We ran DFT (r2SCAN) on rhombohedral GdNi₃ [R-3m] and found that its ρ is 9.70 g/cm³, its signed distance to the hull of all other phases (positive above) is -4 meV/atom, its cohesion energy is 4.82 eV per atom and its density of states at the Fermi level is 0.73 per eV per atom.
When cubic B₆Co₂₁Sc₂ [Fm-3m] is calculated with DFT (r2SCAN), the ρ is 7.93 g/cm³, the signed distance to the hull of all other phases (positive above) is 43 meV/atom, the cohesion energy is 5.17 eV per atom and the density of states at the Fermi level is 0.85 per eV per atom.